At the TASK level, O1 Se1 Sn1 (P3m1) shows a DOS within ~0.4 eV of EF of 0.147 states/eV per atom.

At the HSE06 hybrid DFT level, Ir4SiGe (Pmn21) shows a DOS within ~0.4 eV of EF of 0.345 states/eV per atom.

According to AM05, WPdSi (Pnma) has a DOS within ~0.4 eV of EF of 0.611 states/eV per atom.

At the optB88-vdW level, Al1 C4 Hf1 Ta2 (P1) shows a DOS within ~0.4 eV of EF of 0.182 states/eV per atom.

According to DFT (PBEsol), ordered Hf0.5Ti0.5Sn2Al3 (I-42m) (constrained to the HfTiGa4Al6 lattice) has a DOS within ~0.4 eV of EF of 0.363 states/eV per atom.

According to DFT (PBEsol), orthorhombic Cr2B (+1.2% isotropic strain within the (001) plane) has a DOS within ~0.4 eV of EF of 0.823 states/eV per atom, a ΔE vs. the undeformed cell of 5.327 meV atom⁻¹ and an average in-plane stress (σxx + σyy)/2 (tensile > 0) of 7.665 GPa.

According to DFT (PBEsol), Ti4GaC3 (P63/mmc) (+2% biaxial strain in the (0001) plane) has a DOS within ~0.4 eV of EF of 0.263 states/eV per atom, a ΔE vs. the undeformed cell of 12.54 meV atom⁻¹ and an average in-plane stress (σxx + σyy)/2 (tensile > 0) of 8.419 GPa.

According to rev-vdW-DF2, TaSn3S8 (P-3m1) (-1% biaxial strain in the (0001) plane) has a DOS within ~0.4 eV of EF of 0.187 states/eV per atom, a ΔE vs. the undeformed cell of 2.282 meV atom⁻¹ and an average in-plane stress (σxx + σyy)/2 (tensile > 0) of -1.636 GPa.

At the WC level, C1 Ge1 Si12 (R3m) (+1.5% isotropic strain within the (0001) plane) shows a DOS within ~0.4 eV of EF of 0.060 states/eV per atom.

According to DFT-LDA, ordered TiS1.5Te0.25Se0.25 (P1) (constrained to the Mo4S6TeSe lattice) has a DOS within ~0.4 eV of EF of 0.553 states/eV per atom.

At the DFT-LDA level, Co7 Cu5 (P3m1) shows a DOS within ~0.4 eV of EF of 0.938 states/eV per atom, a degree of spin polarisation around EF of -41.96 % and a max. atomic spin moment ms of 1.565 μB.

According to r2SCAN meta-GGA, Al5 Ga3 N7 P1 (P3m1) (+2.25% [1-100]/[0001] shear strain) has a DOS within ~0.4 eV of EF of 0.056 states/eV per atom, a ΔE vs. the undeformed cell of 1.635 meV atom⁻¹ and a stress in shear of 1.966 GPa.